Computed values

In the lab, H3B3O6 (Pnma) shows a refractive index of 1.378 (orthorhombic, HBO2-III, at 589 nm, least principal value) and a refractive index of 1.507 (orthorhombic, HBO2-III, at 589 nm, greatest principal value).
Q: What does r2SCAN+rVV10 shifted to the HSE06 gap give for H₃B₃O₆ (Pnma, orthorhombic)?
A: The refractive index at 589 nm (along a) is 1.56, the refractive index at 589 nm (along b) is 1.42 and the refractive index at 589 nm (along c) is 1.56.

Q: What does r2SCAN shifted to the HSE06 gap give for Ta₃AgO₈ (Ibam, orthorhombic)?
A: The refractive index at 589 nm (along a) is 2.37, the refractive index at 589 nm (along b) is 2.34 and the refractive index at 589 nm (along c) is 2.27.

Q: What does r2SCAN+U shifted to the HSE06 gap give for LiPbMnO4 (Imma)?
A: The refractive index at 589 nm (along a) is 2.27, the refractive index at 589 nm (along b) is 2.23 and the refractive index at 589 nm (along c) is 2.07.

Q: What does r2SCAN shifted to the HSE06 gap give for PuSrRb₂O₄ (P2/m, monoclinic)?
A: The refractive index at 589 nm (at 41° from c) is 1.78, the refractive index at 589 nm (along b) is 1.88 and the refractive index at 589 nm (at 23° from a) is 1.92.